1. SrMgAg (P4/nmm): HISS DOS near E<sub>F</sub> (about ±0.2 eV) 0.639 states/eV per atom
2. La2Cu2GeAl (P-6m2): PBEsol DOS near E<sub>F</sub> (about ±0.2 eV) 0.855 states/eV per atom, Voigt–Reuss–Hill shear modulus 26.73 GPa, Young's modulus (Voigt–Reuss–Hill average) 71.57 GPa, single-crystal elastic constant C11 125.3 GPa, single-crystal elastic constant C12 54.53 GPa, single-crystal elastic constant C13 63.27 GPa
3. TiAu2 (I4/mmm), +2.4% biaxial strain in the (100) plane: LDA (VWN) DOS near E<sub>F</sub> (about ±0.2 eV) 0.746 states/eV per atom, mean Fermi velocity ⟨v<sub>F</sub>⟩ 2.064 10⁵ m/s, spin polarization near the Fermi level 10.62 %, maximum spin magnetic moment on a single atom 0.186 μ_B
4. CaNiAlSi<sub>2</sub> (I-4m2), in the unit cell of CaPdAlSi<sub>2</sub>: mBEEF DOS near E<sub>F</sub> (about ±0.2 eV) 0.256 states/eV per atom
5. Cd<sub>3</sub>Pt<sub>4</sub>Ag (I4/mmm): PBEsol DOS near E<sub>F</sub> (about ±0.2 eV) 0.299 states/eV per atom, Voigt–Reuss–Hill shear modulus 55.61 GPa, Young's modulus (Voigt–Reuss–Hill average) 150.8 GPa, single-crystal elastic constant C11 222.6 GPa, single-crystal elastic constant C12 146.8 GPa, single-crystal elastic constant C13 154.1 GPa
6. Rh<sub>2</sub>CuTi<sub>3</sub> (Cmmm): HSE06 DOS near E<sub>F</sub> (about ±0.2 eV) 0.502 states/eV per atom
7. BaMg<sub>3</sub>La<sub>2</sub> (P4/mmm), -4.5% uniaxial strain parallel to [110]: AM05 DOS near E<sub>F</sub> (about ±0.2 eV) 0.887 states/eV per atom, E<sub>strain</sub> 9.996 meV/atom, uniaxial tensile stress (negative in compression) -2.145 GPa
8. Mo<sub>4</sub>SnPN<sub>2</sub> (P-6m2): HISS DOS near E<sub>F</sub> (about ±0.2 eV) 0.261 states/eV per atom
9. AgInSn (P6<sub>3</sub>mc): mBEEF DOS near E<sub>F</sub> (about ±0.2 eV) 0.442 states/eV per atom
10. MgSn2 (R32): r²SCAN+rVV10 (remark: doubtful) DOS near E<sub>F</sub> (about ±0.2 eV) 0.452 states/eV per atom
11. BaY (P-6m2): BLYP DOS near E<sub>F</sub> (about ±0.2 eV) 1.922 states/eV per atom, mean Fermi velocity ⟨v<sub>F</sub>⟩ 2.060 10⁵ m/s, directionally averaged bare plasma frequency 2.817 eV, unscreened plasma energy in the basal plane 2.952 eV, Drude plasma frequency for light polarized along c 2.528 eV, direction-averaged resistivity scaling figure of merit (ρ<sub>0λ</sub>) 16.49 10⁻¹⁶ Ω m²
12. BaAgGa<sub>3</sub> (I4mm), biaxially strained by +2.4% in the (001) plane: BLYP (remark: doubtful) DOS near E<sub>F</sub> (about ±0.2 eV) 0.530 states/eV per atom, E<sub>strain</sub> 4.027 meV/atom